DFT results

Formula & System & Theory & Remark & Bader charge of Co (ground state) [e] & Bader charge of Co (with the core hole, counting its charge) [e] & Local spin moment of Co (ground state) [μB] & Local spin moment of Co (with the core hole) [μB] \\
\hline
bare Co(0001) & surface Co atom (bonded to 9 Co, and to S of the adsorbate; 0.1 Å above the adsorbate-free surface's top heavy atom; one of 2 alike) beside intact adsorbed PhSH, coverage 1.19 per nm² & r2SCAN on r2SCAN+rVV10 geometries & at best metastable, as a reacted form is lower & 0.04 & -0.05 & 1.70 & 0.45 \\